compound & space group & functional & energy of mixing from Ga4As3Sb and Al4As3Sb in the Pm structure [meV/atom] \\
\hline
Al₃GaAs₃Sb & Cm, No. 8 & HSE06 & 1.318 \\